compound, space group, theory, result
GaCoFeTa, "F4̄3m, cubic", r2SCAN meta-GGA, calculated band-gap energy 0.00 eV
Cr₂TlCs₃Br₉, "P3̄m1, trigonal", r²SCAN+U+rVV10, heat of formation -1.41 eV atom⁻¹
MoW₃V₃, "P1̄, triclinic", r2SCAN meta-GGA, V/N 14.7 Å³/atom
C₂₁H₁₄O₅, "P1̄, triclinic", r²SCAN+rVV10, electron effective mass m_e* at 7° to [110] 1.9 mₑ; electron effective mass m_e* at 10° to [11̄0] 3.3 mₑ; m_e* at 7° from the ab-plane normal 8.9 mₑ